Crystal  Symmetry  Case  Method  Result
LaY3O6 (11-20) surface  P3m1  7.4 Å thick film  r2SCAN  average nearest-neighbor distance ⟨dNN⟩ 2.198 Å; geometric slab thickness excluding atomic radii 6.008 Å; minimum interatomic distance 2.090 Å
CoCu4 (100) surface  C2/m  7.3 Å thick film  PBEsol  average nearest-neighbor distance ⟨dNN⟩ 2.458 Å; geometric slab thickness excluding atomic radii 6.396 Å; minimum interatomic distance 2.446 Å
HfTiSi2 (010) surface  Pmc21  5.1 Å thick film  PBEsol  average nearest-neighbor distance ⟨dNN⟩ 2.503 Å; geometric slab thickness excluding atomic radii 4.257 Å; minimum interatomic distance 2.384 Å
ScTe2Sb3Se (11-20) surface  R3m  8.3 Å thick film  PBE  average nearest-neighbor distance ⟨dNN⟩ 2.776 Å; geometric slab thickness excluding atomic radii 9.109 Å; minimum interatomic distance 2.632 Å
L12 Pt3Mn (111) surface  Pm-3m  9.1 Å thick film  PBE  average nearest-neighbor distance ⟨dNN⟩ 2.735 Å; geometric slab thickness excluding atomic radii 6.846 Å; minimum interatomic distance 2.712 Å
Ru  -  (001)-oriented slab, about 9 Å thick, with iridium in place of the outermost ruthenium  PBEsol  average nearest-neighbor distance ⟨dNN⟩ 2.628 Å; thickness between the outermost atoms 7.431 Å; distance from a substituted site to the nearest host atom in the film 2.619 Å
GeSb2Se4  R3m  atomically thin sheet, 1 layer thick  rev-vdW-DF2  average nearest-neighbor distance ⟨dNN⟩ 2.777 Å; thickness between the outermost atoms 10.54 Å; a 3.981 Å
RuO2 (001) surface  P42/mnm  6.2 Å thick film  PBEsol  average nearest-neighbor distance ⟨dNN⟩ 1.855 Å; geometric slab thickness excluding atomic radii 4.524 Å; minimum interatomic distance 1.820 Å
PtPdSi2 (010) surface  Pmc21  12.1 Å thick film  PBE  average nearest-neighbor distance ⟨dNN⟩ 2.416 Å; geometric slab thickness excluding atomic radii 10.91 Å; minimum interatomic distance 2.379 Å
Ta2NbC3  P-3m1  (10-10) surface, 5.4 Å film  PBEsol  average nearest-neighbor distance ⟨dNN⟩ 2.040 Å; geometric slab thickness excluding atomic radii 4.285 Å; minimum interatomic distance 2.009 Å
NiTiO2Br2  Pmm2  sheet, 1 layer  rev-vdW-DF2  average nearest-neighbor distance ⟨dNN⟩ 2.144 Å; thickness between the outermost atoms 5.355 Å; a 3.376 Å; b lattice parameter 3.845 Å
Bi2O2S (101) surface  I4/mmm  10.9 Å thick film  PBEsol  average nearest-neighbor distance ⟨dNN⟩ 2.326 Å; geometric slab thickness excluding atomic radii 9.568 Å; minimum interatomic distance 2.159 Å